Within DFT-r2SCAN, a neutral Ca vacancy in tetragonal CaIn2Bi in P4/mmm (supercell size: 32 atoms) (remark: doubtful) is found to have a density of states within about 0.4 eV of the Fermi level of 0.440 states/eV per atom.

A thin film exposing the (001) face of LaIrGe2 (≈9-Å-thick layer) was studied in BEEF-vdW, where its calculated band gap equals 0.00 eV.

Ta2Mo2SSe6I in Pm (close pair) was studied in HSE06+D3(BJ) (remark: doubtful: it includes the strain energy of another functional's geometry), where its interaction energy of the pair (negative for attraction) equals 0.124 eV.

the rhombohedral CuGeAsSe (11-20) surface in R3m (5.9 Å thin film) was studied in PET-OMat-S (machine-learned potential), where its surface energy equals 0.46 J/m².

orthorhombic ScCo2Ga3 in Cmcm was studied in DFT-r2SCAN, where its volume equals 14.5 Å³ per atom.

tetragonal Mg3HfAu4 in P4/mmm was studied in MS-PBEl, where its density of states within about 0.2 eV of the Fermi level equals 0.450 states/eV per atom.

Within DFT-r2SCAN, Pt substituting for Ag in Ag2CO3 in P21/m (1 in 12) is found to have a net spin moment of the cell of 1 μB and a largest spin moment on one atom of 0.392 μB.

A neutral native H interstitial in orthorhombic Ca2AsH in Cmcm (32-atom host supercell, chemical potentials taken from the elemental phases) was studied in DFT-PBEsol, where its defect formation energy equals 0.99 eV.

Within DFT-r2SCAN, trigonal BaLa2Se3 in P-3m1 is found to have a lattice constant a of 4.407 Å and a lattice constant c of 10.97 Å.

Within DFT-HSE06, tetragonal WCo2Ni in P4/mmm (remark: doubtful: the average over energy may be far from the value at the Fermi level itself, and can even change the other way) is found to have a density of states within about 0.4 eV of the Fermi level of 0.429 states/eV per atom.

the cubic Po (311) surface in Pm-3m (8.0 Å thin film) was studied in optPBE-vdW, where its density of states within about 0.2 eV of the Fermi level equals 0.380 states/eV per atom.

the hexagonal Nb3CN2 (10-10) surface in P-62m (4.4 Å thin film) was studied in DFT-r2SCAN, where its work function equals 3.78 eV.